Computed values

Task: estimate the HSE result for BaSn2P2 [R-3m, No. 166].
Answer: calculated minimum direct band gap 0.22 eV and calculated electronic band gap Eg with SOC included 0.18 eV

Task: estimate the the Boltzmann equation for a metal (r2SCAN, scaled by Ziman's formula, with PBEsol's spin-orbit correction) result for Hf3C2S [P63/mmc].
Answer: phonon contribution to the resistivity at 77 K from Ziman's formula with the r2SCAN functional and any spin-orbit coupling (SOC) correction 2.33 μΩ-cm

Task: estimate the ensemble Monte Carlo (on r2SCAN's valleys corrected by HSE06) result for ordered AgInSe0.5S1.5 [C2, No. 5].
Answer: drop in electron drift velocity from its peak to its value at twice the peak field 32 %, electron vd,max 2.03 10⁷ cm/s, field E at which electron vd reaches 90% of v_max 23 kV/cm, longitudinal electron mobility (∥ E, Monte Carlo) 1100 cm²/(V s), electric field at peak electron drift velocity 31 kV/cm and average electron energy at 100 kV/cm 1.139 eV

Task: estimate the DD-RSH-CAM with spin-orbit coupling result for AgCd2AlTe4 [I-42m].
Answer: calculated energy gap 1.98 eV